DFT results

diamond cubic silicon [No. 227], interstitial Li neighboring a substitutional Au atom, charge -2, atom: Si with 3 Si at 2.33 to 2.36 Å, 1 Au at 2.40 Å and 1 Li at 2.69 Å, 2.4 Å from the defect; HSE06 ΔSCF on r2SCAN geometries (remark: such values missed their lab check; one k-point can split like atoms by about 0.3 eV; the frozen core may make Si's shifts 10 to 20% too large); Si 2p core-level binding energy shift from the defect-free crystal: -1.15 eV
reaction Ru(acac)2(CO)$_{2}$* → Ru(CH$_{3}$C(O)CHC(CH$_{2}$)O)(acac)(CO)$_{2}$* + H* on Ru(10$\bar{1}$5) predosed with 5.9 Si per nm², 1.69 nm² cell, acac: acetylacetonate; harmonic transition-state theory on RPBE//rev-vdW-DF2 (remark: may be too fast, as any rise to the separated fragments isn't counted; the reactant is unbound in this method, so this means little); log10 of the forward rate coefficient in s⁻¹ at 200 °C: 5.9; log10 of the forward rate coefficient in s⁻¹ at 300 °C: 6.9; log10 of the forward rate coefficient in s⁻¹ at 400 °C: 7.7
LiF(100), ligand transfer F* + CH3COCl → Cl* + CH3COF, which hands Cl to a top Li atom (originally bonded to 5 F), 1.18 nm² cell; transition-state theory on RPBE//r2SCAN+rVV10 (remark: r2SCAN+rVV10 missed its lab check on barriers; a lower path may exist; the saddle may be that of another motion); log10 of the rate per vacant site in s⁻¹ for barrier crossing from the gas phase, 1 Torr and 150 °C: -15.5; log10 of the rate per vacant site in s⁻¹ for barrier crossing from the gas phase, 1 Torr and 250 °C: -12.3; log10 of the rate per vacant site in s⁻¹ for barrier crossing from the gas phase, 1 Torr and 350 °C: -10.2
InGaZnO$_{4}$ (amorphous, bare surface), C atom (bonded to 3 H and N; one of 8 alike) of intact adsorbed Hf(NMe2)4, surface concentration Γ = 0.86 nm⁻²; HSE06 ΔSCF on r2SCAN+rVV10 geometries (remark: not checked against measurements; one small patch, and a learned potential made the glass; partly dissociated, with a bond stretched by over 18%); C 1s CLS referenced to C bonded to 3 H and N in free Hf(NMe2)4, average of 8 like atoms: 0.62 eV
cubic yttria, Y-site Al, charge -1, spin 1/2, on the Y site with 6 O at a mean 2.28 Å, about C1 symmetry, nucleus: O with 1 Al at 1.85 Å and 3 Y at 2.42 to 2.47 Å, 2.47 Å from the atom with the most spin; DD-PBE0 on HSE06 geometries; a$_{iso}$(¹⁷O): -20.5 MHz; electron–nuclear dipolar coupling constant T for ¹⁷O (A∥ = A$_{iso}$ + 2T): -2.24 MHz; ¹⁷O nuclear quadrupole coupling e²Qq/h: -2.46 MHz; N↑ − N↓ in the atom's Voronoi cell: 0.042 electrons
bare siloxane-terminated α-quartz SiO$_{2}$(0001), reaction SiH(NMe2)3 → SiH(NMe2)2* + NMe2* (dissociative adsorption), simulation box cross-sectional area: 1.44 nm2; rev-vdW-DF2//r2SCAN+rVV10 (remark: not checked against measurements; another bond may react more easily; may be largely strain); ΔE from reactants at infinite separation to product: 2.81 eV
HfO$_{2}$/SiO$_{2}$/Si(001), Si atom (bonded to 3 O at 1.61 to 1.63 Å and 1 Si at 2.38 Å; 1.3 Å from the defect's centre; 2.3 Å into the amorphous SiO2 from the SiO2/HfO2 interface nearest the channel's upper face) at an O vacancy (charge 0; 2.1 Å into the amorphous SiO2 from the SiO2/HfO2 interface nearest the channel's upper face) in a stack; PBEsol ΔSCF on HSE06 geometries (remark: atoms' shifts narrowly missed their lab check; one small model of the interface; the frozen core made Si's shifts 12% too large in test molecules; includes this model's interface dipole); Si 2p XPS chemical shift from the mean binding energy inside the defect-free silicon: 2.76 eV; initial-state component of the Si 2p binding-energy shift, referenced to the average peak position inside the pristine silicon: 1.11 eV; final-state contribution to the Si 2p core-level shift relative to the mean line inside defect-free Si: 1.65 eV
reaction HfCpN* → Hf(Cp)* + N* on Hf/N-terminated HfN(100); rev-vdW-DF2; length of the breaking Hf-N bond in the transition state: 3.11 Å; modulus of the imaginary harmonic frequency of the transition structure on a rigid slab: 10 cm^-1; q$_{Bader}$(ads) at the TS: -0.89 e; zero-point vibrational energy correction to the forward reaction barrier: 0.00 eV
initially clean α-Al$_{2}$O$_{3}$(1$\bar{1}$02) surface after adsorption of 1.6 HF molecules per nm², periodic surface cell, 1.22 nm² in area; r2SCAN+rVV10 (remark: from a provisional projection); ICOHP(H-O), mean for added H bonded to 1 O: -9.10 eV; mean H-O bond order (ICOBI) for added H bonded to 1 O: 0.73
gas-phase dissociative ionization e⁻ + VH(NHMe)3 → VH(NHMe)2⁺ + NHMe + 2 e⁻; B2GP-PLYP-D3(BJ)//ωB97X-D3(BJ) (remark: not checked against measurements; spin-contaminated); E$_{th}$ (thermochemical, 0 K): 10.16 eV
beta-silicon nitride, Si-site C, M$_{tot}$ = 0 μ_B at q = 0, M$_{tot}$ = 1 μ_B at q = -1; DFT-r2SCAN (remark: one charge is never the lowest (negative U); from an extrapolated curve; such values missed their lab check); lattice relaxation energy in charge state -1, starting from the relaxed structure of charge state 0: 1.94 eV; dimensionless Huang–Rhys coupling constant S for the defect relaxing in charge state -1 from its charge 0 geometry: 43
cubic boron nitride (BN) [No. 216], B-site Si neighboring B-site Mg, charge +1, spin 1/2, about Cs symmetry, nucleus: B with 4 N at 1.54 to 1.56 Å, 1.54 Å from the atom with the most spin; r2SCAN on HSE06 geometries (remark: in a test radical the isotropic part was over 25% off the all-electron value); ¹¹B isotropic HFCC: -16.5 MHz; dipolar hyperfine coupling T of ¹¹B (A∥ = a$_{iso}$ + 2T): 1.04 MHz